When Al2In2PSb3 in P3m1 is calculated with HSE06 hybrid DFT, the atomic volume is 30 A^3/atom.

We ran r²SCAN+D3(BJ) on AlInSbBi in Pmm2 ((010) biaxial strain, ε = -2.4%) (remark: doubtful: the gap is so narrow that the bands may be crossed or inverted) and found that its calculated smallest direct gap is 0.052 eV.